Simulation summary

KAg2HfF8 (P-1) by r²SCAN shifted to the HSE06 gap => principal index of refraction at λ = 589 nm with vibration direction 15° from c 0.85, real part of the refractive index at 589 nm with the electric field 20° off the a axis 1.51, refractive index at 589 nm for light polarized at 28° to b 1.63